Calculated properties

With GGA-PBE, we obtain for W4MoN5 (Amm2) (+2% uniaxial strain along [010]) a longest distance from Mo to its first shell of neighbours of 2.233 Å and a mean transverse strain of -0.457 %.
Calculations on CdHgS2 (P4/mmm, no. 123) with LDA (VWN) yield a density of states within about 0.2 eV of the Fermi level of 0.286 states/eV per atom and a mean Fermi velocity of 5.274 10⁵ m/s.
Calculations on InAl2P3 (P3m1) (-1.2% biaxial strain in the (0001) plane) with GGA-PBE yield a mean electron mass of 0.34 m_e.
With PET-OMat-S (machine-learned potential), we obtain for Sb2AlP3 (P-3m1, no. 164) a shear modulus (Hill average) of 42.71 GPa, a Young's modulus (Hill average) of 109.2 GPa, an elastic constant C11 of 135.8 GPa, an elastic constant C12 of 48.34 GPa, an elastic constant C13 of 61.15 GPa and an elastic constant C33 of 125.6 GPa.